Computed values

At the ωB97M-V//PBE0-D3(BJ) level, the gas-phase reaction GaCpMe2 → GaMe2 + Cp (remark: not checked against measurements) shows a reaction enthalpy for bond cleavage at 298 K of 287.8 kJ mol⁻¹, a Gibbs free energy of reaction at 298 K and 1 bar of 230 kJ mol⁻¹, a Gibbs free energy of reaction at 500 K and 1 bar of 191 kJ mol⁻¹ and a Gibbs free energy of reaction at 700 K and 1 bar of 153 kJ mol⁻¹.
According to DFT-HSE06, the Al–H complex (Al(Si)–Hᵢ) in quartz (SiO₂) in P3₂21 (charge +1, spin 1/2, about C1 symmetry, nucleus: O with 1 Si at 1.67 Å and 1 Al at 1.76 Å, with the most spin) (remark: HSE06, which gave the structure, may spread the hole too far) has a ¹⁷O A-tensor eigenvalue of smallest magnitude of 55.2 MHz, a ¹⁷O A-tensor eigenvalue of intermediate magnitude of 56.0 MHz, a largest-magnitude principal value of the ¹⁷O hyperfine tensor of -224 MHz and a core-polarisation term of the isotropic ¹⁷O HFCC of 78.2 MHz.